According to HISS, C on Si's site near the interface of nitrided SiO2 on 4H-SiC(11-20) (3.7 Å into the 4H-SiC from interface 2, at a site bonded to 4 C) (remark: one site in one model; one charge is only metastable; the same calculation in HSE06 missed its lab check) has a defect level (-1/-2) above E<sub>V</sub> of 4H-SiC of 3.88 eV.